[DFT (r2SCAN)] MgPdAgGa [F-43m]: interband ε2 (3 eV) = 12, interband ε2 (5 eV) = 4.5
[DFT (r2SCAN)] orthorhombic Al1 B4 Hf1 [Immm]: electrons per atom (filled shells, Hf 5d) = 3.1, band centre from the Fermi level (filled shells, Hf 5d) = -4.12 eV, electrons per atom (filled shells, Al 3p) = 1.4, band centre from the Fermi level (filled shells, Al 3p) = -7.36 eV, electrons per atom (filled shells, B 2p) = 2.6, band centre from the Fermi level (filled shells, B 2p) = -5.27 eV